Compound; Symmetry; Theory; avg. Bader vol. (Eu) [Å^3]; avg. Bader vol. (O) [Å^3]; avg. Bader vol. (H) [Å^3]; avg. Bader vol. (Br) [Å^3]
Eu(OH)Br; C2/m, monoclinic; DFT (r2SCAN); 20.5; 17.2; 3.0; 39.3